Computed values

Within r2SCAN+rVV10, the reaction Si-C + H2 → Si-H + H-C of one molecule with one Si-C bond in SiBCN (amorphous, 8 at% H, model formula Si<sub>28</sub>B<sub>24</sub>N<sub>54</sub>C<sub>8</sub>H<sub>10</sub>) (at one 1.82 Å bond picked for a low transition state, with the attacked Si bonded to 3 N and 1 C, and the leaving C to 1 B and 2 Si at angles of 106° and 133° to the bond) (remark: the glass is a bond-switching model; other bonds change too; this glass's gap and easiest reactions may be those of defects; the attacked bond doesn't fully break; counted from a lower form of the glass) is found to have a ΔE<sub>ZPE</sub> at the TS (vs. free gas + empty glass) of 0.06 eV and a zero-point contribution to the energy of reaction (referenced to the isolated molecule and pristine glass) of 0.23 eV. The reaction Si-O + H2 → Si-H + H-O of one molecule with one Si-O bond in bridged organosilica glass (SiCOH) with 25% CH<sub>2</sub> and 75% O bridges (simulated as Si<sub>32</sub>C<sub>16</sub>O<sub>48</sub>H<sub>32</sub>) (at one 1.63 Å bond picked for a low transition state, with the attacked Si bonded to 3 O and 1 C, and the leaving O to 2 Si at an angle of 127° to the bond) was studied in r2SCAN+rVV10 (remark: the glass is a bond-switching model; the highest of 2 saddles), where its ΔE<sub>ZPE</sub> at the TS (vs. free gas + empty glass) equals 0.12 eV. The reaction C5H7O2* + H2 → Hacac + H* at a full inhibitor layer of acetylacetone (enol) (bound by Hacac + OH* → C5H7O2* + H2O; 3.1 per nm²) on amorphous Ta<sub>2</sub>O<sub>5</sub> film surface with an areal OH density of 4.7/nm² (1.27 nm² cell) was studied in r2SCAN+rVV10 (remark: one patch of a glass that a learned potential made; the slab has a lower form), where its ZPE contribution to the energy of the transition state measured from the separated reactants equals 0.13 eV. The reaction Si-H + HF → Si-F + H2 of one molecule with one Si-H bond in hydrogenated amorphous silicon carbonitride (SiCN:H) with 21% H (modelled as Si46N32C26H28) (at one 1.49 Å bond picked for a low transition state, with the attacked Si bonded to 1 H, 1 N and 2 C, and the leaving H to 1 Si) was studied in r2SCAN+rVV10 (remark: the glass is a bond-switching model; other bonds change too; this glass's gap and easiest reactions may be those of defects; the highest of 2 saddles; a higher saddle may lie on the way), where its ΔE<sub>ZPE</sub> at the TS (vs. free gas + empty glass) equals -0.04 eV. Within r2SCAN+rVV10, the reaction CHO2* + H2 → HCOOH + H* at a full inhibitor layer of HCOOH (bound by HCOOH + OH* → CHO2* + H2O; 4.5 per nm²) on amorphous Al2O3 with 7.2 OH per nm² (1.11 nm² cell) (remark: one patch of a glass that a learned potential made; the slab has a lower form) is found to have a ZPE contribution to the energy of the transition state measured from the separated reactants of 0.07 eV. The etch step Cl(g) → Cl (on the site's own Si), with the surface's Si-Si and Si-Si (the named bond) parted (the first reaction of Cl• near the Si-Si back bond of (*Si)2SiCl2; once the site has reacted with 1 Cl2) on (111) surface of silicon with one Cl atop every top-layer Si atom (1.15 nm² cell) was studied in r2SCAN+rVV10 (remark: an adsorbed atom starts beneath the surface; includes the strain of a crowded layer; without the halogen atom's spin-orbit coupling), where its ΔZPE‡ (separated reactants → TS) equals 0.00 eV and its ΔZPE_ads (before reaction) equals 0.01 eV. The reaction Si-N + H2 → Si-H + H-N of one molecule with one Si-N bond in Si<sub>3</sub>N<sub>4</sub> glass (at one 1.66 Å bond picked for a low transition state and for a low product, with the attacked Si bonded to 4 N, and the leaving N to 2 Si at an angle of 113° to the bond) was studied in r2SCAN+rVV10 (remark: a learned potential made the glass; the attacked bond doesn't fully break), where its ΔE<sub>ZPE</sub> at the TS (vs. free gas + empty glass) equals 0.14 eV and its zero-point contribution to the energy of reaction (referenced to the isolated molecule and pristine glass) equals 0.26 eV. Within r2SCAN+rVV10, the reaction Ti-O + NH3 → Ti-NH2 + H-O of one molecule with one Ti-O bond in TiO<sub>2</sub> glass (at one 1.79 Å bond picked for a low product, with the attacked Ti bonded to 5 O, and the leaving O to 2 Ti at an angle of 138° to the bond) (remark: a learned potential made the glass; other bonds change too; the attacked bond doesn't fully break) is found to have a ΔE<sub>ZPE</sub> at the TS (vs. free gas + empty glass) of -0.03 eV and a zero-point contribution to the energy of reaction (referenced to the isolated molecule and pristine glass) of 0.10 eV. The reaction Si-O + H2O → Si-OH + H-O of one molecule with one Si-O bond in CaMgSi<sub>2</sub>O<sub>6</sub> glass (at one 1.91 Å bond picked for a low product, with the attacked Si bonded to 5 O, and the leaving O to 2 Si and 1 Mg at angles of 93° and 138° to the bond) was studied in r2SCAN+rVV10 (remark: a learned potential made the glass; other bonds change too; the highest of 2 saddles), where its ΔE<sub>ZPE</sub> at the TS (vs. free gas + empty glass) equals 0.04 eV. Within r2SCAN+rVV10, the reaction C4H10O3P* + H2O → BuPO3H2 + OH* at a full inhibitor layer of butylphosphonic acid (bound by BuPO3H2 + OH* → PC4H10O3* + H2O; 4.5 per nm²) on hydroxylated m-ZrO<sub>2</sub>(-111), bridging OH coverage 4.5 nm⁻² (1.33 nm² cell) (remark: the reference surface relaxed to a lower form) is found to have a ZPE contribution to the energy of the transition state measured from the separated reactants of 0.00 eV. The reaction Si-CH3 + HCl → Si-Cl + CH4 of one molecule with one Si-CH3 bond in amorphous SiCN:H dielectric whose H atomic fraction is 39% (represented by Si<sub>36</sub>N<sub>22</sub>C<sub>28</sub>H<sub>54</sub>) (at one 1.87 Å bond picked as typical, with the attacked Si bonded to 4 C, and the leaving C to 3 H and 1 Si at angles of 111°, 111° and 112° to the bond) was studied in r2SCAN+rVV10 (remark: the glass is a bond-switching model; a higher saddle may lie on the way), where its ΔE<sub>ZPE</sub> at the TS (vs. free gas + empty glass) equals 0.00 eV. The reaction O-InMe2* + O3 → O-InMe(CH2-OOOH)* (oxidant's insertion; following O-H* + InMe3 → O-InMe2* + CH4; the grafted In is bonded to one O and one OH of the surface) on hydroxylated α-cristobalite SiO<sub>2</sub>(101) with 4.9 single silanols per nm² (1.63 nm² cell) was studied in r2SCAN+rVV10, where its difference in zero-point energy between the transition state and the separated reactants equals -0.14 eV and its zero-point energy correction to the reaction energy from the separated reactants to the product equals 0.15 eV. The reaction N-H* + MoO2Cl2 → N-MoO2Cl* + HCl (first ligand exchange) on TiN(111), with a full layer of NH in the places of the next N (0.93 nm² cell) was studied in r2SCAN+rVV10 (remark: other bonds change too), where its difference in zero-point energy between the transition state and the separated reactants equals -0.01 eV. Within r2SCAN+rVV10, the reaction Si-O + NH3 → Si-NH2 + H-O of one molecule with one Si-O bond in borophosphosilicate glass (BPSG) with 3 B and 2 P atoms per 14 Si atoms (Si<sub>28</sub>B<sub>6</sub>P<sub>4</sub>O<sub>75</sub> cell) (at one 1.63 Å bond picked for a low transition state, with the attacked Si bonded to 4 O, and the leaving O to 1 P and 1 Si at an angle of 151° to the bond) (remark: the glass is a bond-switching model; rough, as the saddle's unstable mode wasn't resolved) is found to have a ΔE<sub>ZPE</sub> at the TS (vs. free gas + empty glass) of 0.11 eV. Within r2SCAN+rVV10, the reaction Si-C + HF → Si-F + H-C of one molecule with one Si-C bond in a-SiC:H with 42 at.% H (modeled as Si<sub>40</sub>C<sub>44</sub>H<sub>60</sub>) (at one 1.89 Å bond picked as typical, with the attacked Si bonded to 4 C, and the leaving C to 2 H and 2 Si at angles of 105°, 107° and 115° to the bond) (remark: the glass is a bond-switching model; the highest of 2 saddles; a higher saddle may lie on the way) is found to have a ΔE<sub>ZPE</sub> at the TS (vs. free gas + empty glass) of 0.05 eV. Within r2SCAN+rVV10, the reaction Si-O + H2O → Si-OH + H-O of one molecule with one Si-O bond in glassy SiO_x at x = 1.75 (Si<sub>40</sub>O<sub>70</sub> structural model) (at one 1.62 Å bond picked as typical, with the attacked Si bonded to 4 O, and the leaving O to 2 Si at an angle of 125° to the bond) (remark: the glass is a bond-switching model; the highest of 2 saddles) is found to have a ΔE<sub>ZPE</sub> at the TS (vs. free gas + empty glass) of 0.00 eV. The reaction Hf-N + H2O → Hf-OH + H-N of one molecule with one Hf-N bond in Hf<sub>2</sub>Si<sub>2</sub>O<sub>5</sub>N<sub>2</sub> glass (at one 2.08 Å bond picked as typical, with the attacked Hf bonded to 5 O and 2 N, and the leaving N to 1 Si and 2 Hf at angles of 106° and 122° to the bond) was studied in r2SCAN+rVV10 (remark: a learned potential made the glass; other bonds change too; the attacked bond doesn't fully break), where its ΔE<sub>ZPE</sub> at the TS (vs. free gas + empty glass) equals 0.00 eV and its zero-point contribution to the energy of reaction (referenced to the isolated molecule and pristine glass) equals 0.13 eV. Within r2SCAN+rVV10, the reaction Si-O + H2O → Si-OH + H-O of one molecule with one Si-O bond in Si<sub>4</sub>O<sub>5</sub>N<sub>2</sub> glass (at one 1.62 Å bond picked as typical, with the attacked Si bonded to 4 O, and the leaving O to 2 Si at an angle of 128° to the bond) (remark: a learned potential made the glass; the highest of 2 saddles) is found to have a ΔE<sub>ZPE</sub> at the TS (vs. free gas + empty glass) of 0.01 eV. Within r2SCAN+rVV10, the reaction Si-N + H2O → Si-OH + H-N of one molecule with one Si-N bond in silicon-rich hydrogenated amorphous silicon nitride (SiN:H) with 13% H (modelled as Si52N56H16) (at one 1.75 Å bond picked as typical, with the attacked Si bonded to 1 H and 3 N, and the leaving N to 3 Si at angles of 108° and 125° to the bond) (remark: the glass is a bond-switching model; the attacked bond doesn't fully break) is found to have a ΔE<sub>ZPE</sub> at the TS (vs. free gas + empty glass) of -0.01 eV and a zero-point contribution to the energy of reaction (referenced to the isolated molecule and pristine glass) of 0.13 eV. The reaction Sc-O + H2O → Sc-OH + H-O of one molecule with one Sc-O bond in Sc<sub>2</sub>O<sub>3</sub> glass (at one 2.31 Å bond picked as typical, with the attacked Sc bonded to 7 O, and the leaving O to 4 Sc at angles of 90°, 100° and 132° to the bond) was studied in r2SCAN+rVV10 (remark: a learned potential made the glass; other bonds change too; rough, as the saddle's unstable mode wasn't resolved; a higher saddle may lie on the way), where its ΔE<sub>ZPE</sub> at the TS (vs. free gas + empty glass) equals 0.07 eV. The reaction P-O + NH3 → P-NH2 + H-O of one molecule with one P-O bond in amorphous phosphosilicate with a 1:8 phosphorus-to-silicon atom ratio (represented by Si<sub>32</sub>P<sub>4</sub>O<sub>74</sub>) (at one 1.57 Å bond picked as typical, with the attacked P bonded to 4 O, and the leaving O to 1 P and 1 Si at an angle of 134° to the bond) was studied in r2SCAN+rVV10 (remark: the glass is a bond-switching model; the highest of 2 saddles; the H passes by way of another atom; a higher saddle may lie on the way), where its ΔE<sub>ZPE</sub> at the TS (vs. free gas + empty glass) equals -0.01 eV. Within r2SCAN+rVV10, the reaction Si-O + HCl → Si-Cl + H-O of one molecule with one Si-O bond in amorphous Si2N2O (at one 1.64 Å bond picked as typical, with the attacked Si bonded to 1 O and 3 N, and the leaving O to 2 Si at an angle of 126° to the bond) (remark: a learned potential made the glass; rough, as the saddle's unstable mode wasn't resolved) is found to have a ΔE<sub>ZPE</sub> at the TS (vs. free gas + empty glass) of 0.13 eV. The reaction Ga-O + H2 → Ga-H + H-O of one molecule with one Ga-O bond in InGaZnO<sub>4</sub> glass (at one 1.89 Å bond picked for a low transition state, with the attacked Ga bonded to 5 O, and the leaving O to 2 Ga and 1 Zn at angles of 96° and 149° to the bond) was studied in r2SCAN+rVV10 (remark: a learned potential made the glass; other bonds change too; reducing the cations instead may be far more favourable; the attacked bond doesn't fully break), where its ΔE<sub>ZPE</sub> at the TS (vs. free gas + empty glass) equals 0.12 eV and its zero-point contribution to the energy of reaction (referenced to the isolated molecule and pristine glass) equals 0.20 eV. The reaction Si-H + H2 → Si-H + H2 of one molecule with one Si-H bond in hydrogenated amorphous silicon, with 10% H (modelled as H12Si108) (at one 1.5 Å bond picked for a low product, with the attacked Si bonded to 1 H and 3 Si, and the leaving H to 1 Si) was studied in r2SCAN+rVV10 (remark: a learned potential made the glass; other bonds change too; some cells of the glass have a lower form; counted from a lower form of the glass), where its ΔE<sub>ZPE</sub> at the TS (vs. free gas + empty glass) equals 0.03 eV. Within r2SCAN+rVV10, the reaction Si-O + HF → Si-F + H-O of one molecule with one Si-O bond in SiOCN (amorphous, 11 at% H, model formula Si<sub>40</sub>O<sub>40</sub>N<sub>18</sub>C<sub>10</sub>H<sub>14</sub>) (at one 1.62 Å bond picked as typical, with the attacked Si bonded to 3 O and 1 N, and the leaving O to 2 Si at an angle of 120° to the bond) (remark: the glass is a bond-switching model; the attacked bond doesn't fully break; a higher saddle may lie on the way) is found to have a ΔE<sub>ZPE</sub> at the TS (vs. free gas + empty glass) of 0.03 eV. The reaction Ti-O + H2O → Ti-OH + H-O of one molecule with one Ti-O bond in SrTiO<sub>3</sub> glass (at one 1.83 Å bond picked as typical, with the attacked Ti bonded to 5 O, and the leaving O to 2 Ti and 2 Sr at angles of 90°, 94° and 129° to the bond) was studied in r2SCAN+rVV10 (remark: a learned potential made the glass; other bonds change too; the attacked bond doesn't fully break), where its ΔE<sub>ZPE</sub> at the TS (vs. free gas + empty glass) equals 0.03 eV and its zero-point contribution to the energy of reaction (referenced to the isolated molecule and pristine glass) equals 0.08 eV. The reaction PH3(g) → PH2* + H* (dissociative adsorption) at the two atoms of one dimer (bare Ge and bare Ge) on clean Si<sub>0.5</sub>Ge<sub>0.5</sub>(001)-(2×1) at the in-plane lattice constant of Si (−2.0% strain) (2.36 nm² cell) was studied in r2SCAN+rVV10 (remark: one random arrangement of the alloy), where its difference in zero-point energy between the transition state and the separated reactants equals -0.02 eV and its zero-point energy correction to the reaction energy from the separated reactants to the product equals 0.04 eV. Within r2SCAN+rVV10, the reaction Y-O + H2O → Y-OH + H-O of one molecule with one Y-O bond in Y<sub>2</sub>Si<sub>2</sub>O<sub>7</sub> glass (at one 2.19 Å bond picked as typical, with the attacked Y bonded to 7 O, and the leaving O to 1 Si and 2 Y at angles of 108° and 141° to the bond) (remark: a learned potential made the glass; other bonds change too; the attacked bond doesn't fully break) is found to have a ΔE<sub>ZPE</sub> at the TS (vs. free gas + empty glass) of 0.03 eV and a zero-point contribution to the energy of reaction (referenced to the isolated molecule and pristine glass) of 0.14 eV. The reaction Ta-N + H2O → Ta-OH + H-N of one molecule with one Ta-N bond in Ta<sub>3</sub>N<sub>5</sub> glass (at one 1.93 Å bond picked for a low transition state and for a low product, with the attacked Ta bonded to 6 N, and the leaving N to 2 Ta at an angle of 145° to the bond) was studied in r2SCAN+rVV10 (remark: a learned potential made the glass; other bonds change too; the attacked bond doesn't fully break), where its ΔE<sub>ZPE</sub> at the TS (vs. free gas + empty glass) equals -0.01 eV and its zero-point contribution to the energy of reaction (referenced to the isolated molecule and pristine glass) equals 0.11 eV. Within r2SCAN+rVV10, the reaction SiH2(g) + Cl* → SiH2Cl* (insertion in a surface bond) at a surface Ge atom on Cl/Ge(111) (1.25 nm² cell) (remark: a structure isn't fully relaxed; other bonds change too; the saddle covers only part of the step) is found to have a difference in zero-point energy between the transition state and the separated reactants of 0.19 eV. Within r2SCAN+rVV10, the reaction Si-O + HF → Si-F + H-O of one molecule with one Si-O bond in Si<sub>30</sub>C<sub>10</sub>O<sub>55</sub>H<sub>30</sub> model of organosilicate glass (SiCOH) with a methyl-to-silicon ratio of 1:3 (at one 1.61 Å bond picked as typical, with the attacked Si bonded to 4 O, and the leaving O to 2 Si at an angle of 132° to the bond) (remark: the glass is a bond-switching model; the highest of 2 saddles) is found to have a ΔE<sub>ZPE</sub> at the TS (vs. free gas + empty glass) of 0.00 eV. Within r2SCAN+rVV10, the reaction C4H10O3P* + H2 → BuPO3H2 + H* at a full inhibitor layer of butylphosphonic acid (bound by BuPO3H2 + OH* → PC4H10O3* + H2O; 5.6 per nm²) on Cu<sub>2</sub>O(100) with 5.6 bridging OH/nm² (model of native copper oxide) (1.43 nm² cell) is found to have a ZPE contribution to the energy of the transition state measured from the separated reactants of 0.05 eV.